With r2SCAN+rVV10, we obtain for CoTa2S6 in C2/m an electron mass within layers of 1.1 m_e, an electron density of states mass of 2.6 m_e, an effective density of conduction states at 300 K of 1e+20 per cm³, a distance to the next conduction band of its spin of 0.25 eV, a hole mass of 0.57 m_e and a hole mass within layers of 0.38 m_e.